Calculated properties

- exit-channel complex of the gas-phase MoO2Cl2 + Al(C2H5)3 → MoO2(C2H5)Cl + Al(C2H5)2Cl ligand exchange, total electron spin 0: ωB97X-D3(BJ) relative entropy at 298 K and 1 bar (vs. separated reactants) -195.4 J/(mol K), oxygen–aluminum interatomic distance for the additional bond joining the reactants 1.89 Å, Mayer bond order of the extra oxygen–aluminum bond connecting the two reactant fragments 0.58, net Hirshfeld charge on the first reactant moiety -0.06 e
- entrance-channel complex of the protolysis NbF5(g) + (CH3)3CNH2(g) → Nb((CH3)3CNH)F4(g) + HF(g), total electron spin 0: ωB97X-D3(BJ) relative entropy at 298 K and 1 bar (vs. separated reactants) -173.6 J/(mol K), net Hirshfeld charge on the first reactant moiety -0.26 e
- product complex for the gas-phase silylation reaction ZrCl4 + SiH2Cl2 → Zr(SiHCl2)Cl3 + HCl, total electron spin 0: ωB97X-D3(BJ) relative entropy at 298 K and 1 bar (vs. separated reactants) -142.5 J/(mol K), zirconium–chlorine interatomic distance for the additional bond joining the reactants 2.73 Å, Mayer bond order of the extra zirconium–chlorine bond connecting the two reactant fragments 0.39, net Hirshfeld charge on the first reactant moiety -0.09 e
- reactant complex of the gas-phase oxidative addition Ir(acac) + NH3 → IrH(acac)(NH2), singlet; acac: acetylacetonate: ωB97X-D3(BJ) relative entropy at 298 K and 1 bar (vs. separated reactants) -144.8 J/(mol K), net Hirshfeld charge on the first reactant moiety -0.25 e
- the reactant complex of the gas-phase reaction Hf(N(CH3)2)4 + cyclo[NHSiH2NHSiH2] → Hf(cyclo[NSiH2NHSiH2])(N(CH3)2)3 + HN(CH3)2, singlet; second reactant: a molecular model of a silazane ring of two Si; surface modeled: silicon nitride: ωB97X-D3(BJ) (remark: a structure keeps a stray imaginary mode) relative entropy at 298 K and 1 bar (vs. separated reactants) -221.8 J/(mol K)
- product complex of the gas-phase reaction Si(CH3)3(N(CH3)2) + HOSiH2OSiH2OH → Si(CH3)3(OSiH2OSiH2OH) + HN(CH3)2, singlet; second reactant: a molecular model of a pair of neighbouring silanols; surface modeled: silica: ωB97X-D3(BJ) relative entropy at 298 K and 1 bar (vs. separated reactants) -191.0 J/(mol K), net Hirshfeld charge on the first reactant moiety 0.25 e
- reactant complex of the gas-phase ligand exchange Ni(CH2CHCH2)Cp + AlI3 → NiCpI + Al(CH2CHCH2)I2, total electron spin 0: ωB97X-D3(BJ) relative entropy at 298 K and 1 bar (vs. separated reactants) -169.9 J/(mol K), net Hirshfeld charge on the first reactant moiety 0.30 e
- an intermediate of the gas-phase oxidative addition Co(CO)3 + H2 → CoH2(CO)3, doublet, with both the old and the new bonds: ωB97X-D3(BJ) relative entropy at 298 K and 1 bar (vs. separated reactants) -106.0 J/(mol K), net Hirshfeld charge on the first reactant moiety -0.04 e, sum of atomic spin populations over the first reactant 1.00